Calculated properties

[CHGNet 0.3.0 (machine-learned potential)] PtZn3 [I4/mmm], (100) surface, 5.7 Å film: γ_surf = 0.47 J/m²
[N12] La6PdIn2 [P-62m]: volume per atom = 31.0 Å³/atom
[DD-RSH-CAM+SOC] ordered CuTe₀.₅Se₁.₅ [Cc], Se-site S (site 2 of 3), on 1 of 18 sublattice sites: calculated largest eigenvalue gap in the neighborhood of the Fermi level = 1.000 eV, calculated E_gap (HOMO-LUMO) = 1.000 eV
[PBEsol] Cu₂SiSSe₂ [Cmc2₁]: calculated band-gap energy = 0.72 eV
[r²SCAN] Ca₂MgGa₃Al₄ [P4̄m2]: density of states N(E) averaged over approximately EF ± 0.4 eV = 0.248 states/eV per atom
[HSE06] VGaO₂ [R3̄m], (112̄0) surface, slab thickness = 4.1 Å (remark: doubtful: it includes the strain energy of another functional's geometry): γ_surf = 0.92 J/m²
[SevenNet-0 (machine-learned potential)] AuAg₄Zn₄ [I4/mmm]: volume per atom = 16.6 Å³/atom
[r2SCAN+rVV10] Hf₄Co₇Ge₆ [Im3̄m], Ge-site Pb, on 1 of 12 sublattice sites: density of states N(E) averaged over approximately EF ± 0.4 eV = 0.503 states/eV per atom
[PET-OMat-S (machine-learned potential)] ScPd [Pm3̄m], Pd-site Au, on 1 of 16 sublattice sites: substitution energy E_sub = 0.19 eV
[r2SCAN+SOC] TaRhP [Pnma], (010) surface, 7.5 Å film: density of states N(E) averaged over approximately EF ± 0.2 eV = 0.632 states/eV per atom
[r2SCAN+D3(BJ)] BaTl2O2 [R-3m]: cell length a = 3.756 angstrom, unit-cell edge length c = 27.50 angstrom, mass density = 8.568 g/cc, mean NN distance = 2.631 angstrom, average distance between Ba and its 6 nearest neighbours = 2.676 angstrom
[PBEsol] BiSbTe3 [C2/m], P substituting for Te (next to 4 Te), 16.7% P: density of states N(E) averaged over approximately EF ± 0.4 eV = 0.432 states/eV per atom